Computed values

cubic perovskite calcium ferrate(IV) (Pm-3m) was studied in DFT (PBEsol), where its average volume per atom equals 10 Å³/atom.
Within hybrid DFT (HSE06), copper(II) sulfide (Fm-3m) is found to have a DOS within ~0.4 eV of E_F of 0.444 states/eV per atom and a max. Γ phonon freq. (computed cell) of 285.8 1/cm.